## Ga2Sr2BaSi2, film with its surfaces parallel to the (010) planes, slab thickness of about 12 Å, indexed in the ordered cell, Ba atoms nearest the surface replaced with Ca
rev-vdW-DF2 results
E_vac − E_F: 3.48 eV